{"formula": "LiAg₂Al₃O₆", "sg": "C2/m", "case": "on the lattice of LiAg2Ga3O6", "xc": "DFT (PBEsol)", "static dielectric constant": 11.3}
{"formula": "CsNaLiF3", "sg": "I4mm", "xc": "r²SCAN+D3(BJ)-ATM", "static dielectric constant": 16.7}
{"formula": "PoAlGaO₄", "sg": "I4̄m2", "xc": "r²SCAN+D4", "static dielectric constant": 8.3}
{"formula": "Li₂O", "sg": "Fm3̄m", "case": "+2.4% biaxial strain in the (110) plane, other dimensions held", "lab value": "unstrained Li2O (Fm-3m): static permittivity = 6 (at 7-15 GHz, before irradiation, microwave cavity perturbation)", "xc": "r2SCAN meta-GGA", "static dielectric constant": 7.7}
{"formula": "MgCd2Te3", "sg": "Cmc21", "case": "-0.75% uniaxial strain along [001]", "xc": "r2SCAN meta-GGA", "static dielectric constant": 9.2}
{"formula": "InTaO₄", "sg": "Cmmm", "xc": "DFT (PBEsol)", "static dielectric constant": 70.3}
{"formula": "In₃GaTeS₃", "sg": "Pm", "case": "+1% biaxial strain in the (001) plane", "xc": "DFT (PBEsol)", "remark": "doubtful", "static dielectric constant": 23.6}
{"formula": "SiGe₃N₄", "sg": "Pm", "xc": "r²SCAN+D3(BJ)", "static dielectric constant": 9.3}